elementary step NH2* → NH* + H* on the Si termination of tetragonal MoSi2(112) at 9.7 nm⁻² N precoverage, cell cross-section 1.24 nm^2 by harmonic transition-state theory on optB88-vdW//rev-vdW-DF2 (remark: the same calculation in rev-vdW-DF2 missed its lab check on clean surfaces' barriers; the surface itself rearranges; the layer rearranges into a lower form than its reference; the layer has a lower arrangement that the search missed; the barrier may be too high, as the path starts above the reactants' lowest state; may include a further rebuilding of the surface; the barrier may be too low, as DFT didn't follow the whole path) -> log10 of the reverse rate coefficient in s⁻¹ per surface site at 300 °C, for unit coverages of the reacting species -8.3
aqueous equilibrium [NbO(OH)4(H2O)]⁻ + H3PO4 ⇌ [NbO(HPO4)(OH)2(H2O)]⁻ + 2 H2O, ligand, in any protonation state: phosphate by DLPNO-CCSD(T)/CBS//B3LYP-D4 plus ωB97M-V/SMD solvation with no outer waters (remark: not checked against measurements, and ωB97M-V/SMD's mean absolute error on binding constants is 8.1 log units) -> logarithmic equilibrium constant log K at 25 °C 15.7
MoS2 monolayer on a polar CuInP2Se6 monolayer, 2×2-on-1×1 interface, polar layer strained to the common lattice, with both its dipole and its Cu side facing away from MoS2 by r²SCAN+rVV10 (remark: not checked against measurements) -> interlayer binding energy E_b 16.43 meV Å⁻², distance from the top atomic plane of the lower layer to the bottom atomic plane of the upper layer 3.400 Å, V(top vacuum) − V(bottom vacuum) -0.454 V, Δn_e (polar layer → MoS2) 2.69 ×10¹² cm⁻²
CH3C(C)NH2(ads) → CH2C(C)NH2(ads) + H(ads) on the Co(0001) surface by rev-vdW-DF2 (remark: the program warned about an electronic state) -> d(C–H) at the transition state for the bond being cleaved 1.46 Å, magnitude of the TS imaginary frequency with the slab atoms held fixed 750 1/cm, net Bader charge on the adsorbate in the activated complex -0.61 e, ΔE_ZPE‡ for the forward reaction -0.16 eV
interfacial Ag in the Mo(110)/Al2O3(0001) coincidence interface (alpha polymorph of Al2O3, Al-terminated), substituting for Mo 0.4 Å from the interface plane, towards the Al2O3, one solute atom per 0.77 nm², matched at 11:4 surface cells, rotated by 7.1°, Al2O3 strained by 2.4% and -3.9% by r2SCAN (remark: not checked against measurements; an idealized interface, with no sites tried inside the Al2O3; the cell's two interfaces act on each other across the thin layer) -> solute binding energy relative to a substitutional site in bulk Mo, negative if bound -0.76 eV
RuAl (ruthenium aluminide) [Pm-3m], freestanding 1.9 nm thick membrane with (110) surface orientation, made, slab of 9 atomic layers, ordered N adlayer (7.9 atoms/nm²) on the top surface, 300 K, transport along [1-10] by r2SCAN (remark: not checked against measurements; for the clean film: magnetic here, unlike the bulk, perhaps spuriously; for the clean film: functionals differ widely on its moments) -> G_bal/G_bal,clean along the same crystal direction 0.793
the gas-phase dissociative electron attachment e⁻ + RuF(CO)3 → RuF(CO)2⁻ + CO by CCSD(T)//ωB97X-D3(BJ) (remark: not checked against measurements) -> E_th (thermochemical, 0 K) -1.74 eV
monoclinic hafnium dioxide [P21/c], substitutional Si on the Hf site paired with substitutional F on the O site (Si(Hf)–F(O)), global-minimum configuration found for each charge state by DD-r²SCAN (remark: not checked against measurements) -> relaxation volume ΔV_rel of the -1 charge state, Fermi energy at the valence band edge 10.3 Å³, charge-state -1 relaxation volume, Fermi level pinned to the conduction band edge 9.0 Å³, gradient of formation energy against tensile biaxial strain, (001) plane, charge -1, p-type limit (E_F at VBM) -105 meV/%, dE_f/dε (uniaxial stress ∥ [100], tensile ε > 0, q = -1, E_F = E_VBM) -126 meV/%
GeO2 glass, reaction Ge-O + H2O → Ge-OH + H-O of one molecule with one Ge-O bond, lowest obtained in a survey of bonds of the same type by PBE0-D3(BJ) on r²SCAN+rVV10 geometries (remark: the same calculation in r2SCAN+rVV10 missed its lab check on reaction energies; a learned potential made the glass) -> overall reaction energy from the free gas molecule and guest-free glass to the product (negative if downhill) -0.73 eV
the reaction cyclo[C(C(C)(CH3))CHCHC(CH)CHCH]* + O* → cyclo[C(C(C)(CH3))CHCHC(C)CHCH]* + OH* on Ru(10-11) by rev-vdW-DF2 -> d(C–H) at the transition state for the bond being cleaved 1.38 Å, transition-state H–O distance for the bond being formed 1.20 Å, magnitude of the TS imaginary frequency with the slab atoms held fixed 1329 1/cm, net Bader charge on the adsorbate in the activated complex -1.82 e, ΔE_ZPE‡ for the forward reaction -0.13 eV
gaseous GeH2I, name: iodogermyl radical by binary-encounter-Bethe (BEB) theory on Hartree-Fock orbitals with an ωB97M-V threshold (remark: not checked against measurements) -> electron-impact total ionization cross section (TICS) at 70 eV 9.60 Å², electron-impact total ionization cross section (TICS) at 100 eV 8.70 Å², electron-impact total ionization cross section (TICS) at 200 eV 6.24 Å², electron-impact total ionization cross section (TICS) at 500 eV 3.39 Å², electron-impact total ionization cross section (TICS) at 1000 eV 1.99 Å²
wurtzite AlN [P63mc], interstitial Li, charge +1, no free-carrier scattering, 1e20 defects/cm³, averaged over directions by r²SCAN + T-matrix and Boltzmann transport (remark: this method missed its lab check on dopants that give free carriers; the defect's scattering is probably a little low) -> lattice thermal conductivity (T = 300 K, boundary mean free path Λ_b = 20 nm) 30.5 W/m·K, lattice thermal conductivity (T = 300 K, boundary mean free path Λ_b = 100 nm) 71.7 W/m·K, lattice thermal conductivity (T = 300 K, boundary mean free path Λ_b = 1000 nm) 148 W/m·K
the gas-phase reaction FeCpI(CO)2 → FeI(CO)2 + Cp by a collision-limit estimate on r²SCAN-D4//PBE0-D3(BJ) (remark: not checked against measurements; a ground state's spin is unsure) -> upper-bound log10 k(p→∞) at 200 °C, with k in s⁻¹ -13.8, upper-bound log10 k(p→∞) at 300 °C, with k in s⁻¹ -7.6, upper-bound log10 k(p→∞) at 400 °C, with k in s⁻¹ -3.2
amorphous SiO2 with one OH group to six Si (modelled as Si36O75H6), one Xe atom, at one cell's bottleneck, in a ring of 10 Si and 10 O atoms, centred 2.01 Å from the nearest atom of the undisturbed glass, closest contact Xe to O 2.88 Å, at the transition state by r²SCAN+rVV10 (remark: the glass is a bond-switching model) -> highest harmonic frequency of the guest (host atoms fixed) 140 1/cm, 2nd largest harmonic wavenumber of the guest species with the host immobilized 80 1/cm
CHCHCHCH(CH)O(ads) on Mo(111) by rev-vdW-DF2 -> shortest C–Mo bond length between adsorbate and surface 2.18 Å, shortest H–Mo bond length between adsorbate and surface 2.10 Å, shortest O–Mo bond length between adsorbate and surface 2.10 Å, largest C-C bond length inside the adsorbate 1.54 Å, C–H bond length in the adsorbate 1.17 Å, C–O bond length in the adsorbate 1.46 Å
quartz (silicon dioxide) [P3221], H in an interstitial position paired with substitutional Sn on the Si site (H(i)–Sn(Si)), charge 0, spin 1/2, about C1 symmetry, nucleus: O with 2 Si at 1.62 Å, 3.4 Å from the atom with the most spin by HSE06 -> smallest-magnitude principal value of the ¹⁷O hyperfine tensor -6.16 MHz, intermediate-magnitude principal value of the ¹⁷O hyperfine tensor -6.18 MHz, oxygen-17 hyperfine interaction tensor eigenvalue farthest from zero -10.1 MHz, A_iso^core(¹⁷O) 0.76 MHz
HfSiO4 [I41/amd], Cu on Hf's site, in its lowest form at each charge by HSE06 (remark: the supercell may bias an open shell's anisotropy; not checked against measurements) -> ΔE^f (q = -1, E_F = E_v, hydrostatic, ΔV/V_0 = -1.5%) -48 meV, ΔE^f (q = -1, E_F = E_v, hydrostatic, ΔV/V_0 = +1.5%) 23 meV, formation energy at -2% (001) biaxial strain relative to the unstrained crystal, charge state -1, Fermi level at the valence band maximum -327 meV, formation energy at +2% (001) biaxial strain relative to the unstrained crystal, charge state -1, Fermi level at the valence band maximum 150 meV, formation energy at -1% strain under [100] uniaxial stress relative to the unstrained crystal, charge state -1, energetically most favourable orientation, Fermi level at the valence band maximum -76 meV, formation energy at +1% strain under [100] uniaxial stress relative to the unstrained crystal, charge state -1, energetically most favourable orientation, Fermi level at the valence band maximum 28 meV
the gas-phase dissociative electron attachment e⁻ + GeH3(CF3) → GeH3 + CF3⁻ by PBE0-D3(BJ)//ωB97X-D3(BJ) (remark: not checked against measurements) -> E_th (thermochemical, 0 K) 1.61 eV
gas-phase electron-impact dissociative ionization e + CoBr(CO)3 → CoBr(CO)2⁺ + CO + 2e by ωB97M-V//ωB97X-D3(BJ) (remark: not checked against measurements; far from the other functionals; a ground state's spin is unsure) -> E_th (thermochemical, 0 K) 9.26 eV
HfCl4 adsorbed on bare GaP(110), coverage 0.80 per nm², intact by ωB97M-V//r²SCAN+rVV10 (remark: the same calculation in r2SCAN+rVV10 missed its lab check) -> adsorption energy E_ads (negative = exothermic) -1.55 eV
stack of monoclinic HfO2(010) between TiN(001) electrodes with 7.5 more O per nm², at interface 1 by PBEsol (remark: one small model of the interface; the same calculation in HSE06 failed its lab check) -> metal/oxide electron barrier height 1.67 eV
the gas-phase reaction InH2(OEt) → InH2(OH) + C2H4 by transition-state theory on ωB97M-V//PBE0-D3(BJ) (remark: not checked against measurements) -> log10[k∞(200 °C)/s⁻¹] -14.7, log10[k∞(300 °C)/s⁻¹] -9.8, log10[k∞(400 °C)/s⁻¹] -6.3
gas-phase dissociative electron attachment e⁻ + GeCl2(NMe3) → GeCl2⁻ + NMe3 by PBE0-D3(BJ)//ωB97X-D3(BJ) (remark: not checked against measurements) -> E_th (thermochemical, 0 K) -0.32 eV
a free-standing (011) film of 8 cation layers cut from monoclinic (P21/c) ZrO2, with 1 × (O added as a peroxide) on each face per 38 Å² cell by HSE06 on r²SCAN+rVV10 geometries (remark: not checked against measurements; the k-mesh can miss a band edge) -> ionisation potential averaged over the two faces 7.71 eV, electron affinity χ (two-surface average) 2.65 eV, calculated energy band gap (counting any surface states) 5.07 eV